Calculated properties

We ran PW91 on InGaO$_3$ [R3c] and found that its hole effective mass m$_h$* harmonically averaged over directions is 1.528 m_e. We ran PBE+D3(BJ) on CuBiBr2I2 [P2/m] (remark: doubtful) and found that its hole effective mass m$_h$* harmonically averaged over directions is 1.077 m_e. When YMn2O4 [C2/c] (+1% biaxial strain in the (001) plane) is calculated with DFT-PBE (remark: not the ground state), the hole effective mass m$_h$* harmonically averaged over directions is 1.877 m_e, the highest spin magnetic moment among all atomic sites is 4.394 μB, the strain-induced change in total energy is 1.634 meV atom⁻¹ and the mean biaxial stress (tension positive) is 2.128 GPa. When In$_3$Al$_2$As$_5$ [I-4m2] is calculated with DFT-PBEsol, the hole effective mass m$_h$* harmonically averaged over directions is 0.073 m_e.